First-principles data

Q: What does r²SCAN ΔSCF give for an In atom (with a share of the trapped electrons; neighbours O at 2.06, 2.19, 2.30 and 2.64 Å; nearest metal In at 2.73 Å; 1.56 Å from the defect) at an O vacancy with one H 2.2 Å away (charge -1; as H on metal; the missing O was bonded to 1 Ga and 2 Zn; the metals nearest to the vacant site are In at 1.6 Å, In at 1.8 Å, Ga at 2.5 Å, Zn at 2.6 Å and Zn at 3.2 Å) in a-InGaZnO (In:Ga:Zn = 2:1:3) (remark: not checked against measurements; a learned potential made the glass; the structure isn't a minimum in HSE06; metals trap two of the electrons, and in HSE06 such forms are almost never as stable as charge +1; includes a lasting rearrangement of the glass; without the cell's charged background, about 0.2 eV higher per unit of positive charge)?
A: The core-level In 3d binding-energy shift (relative to its element's mean in the defect-free film) is -0.11 eV.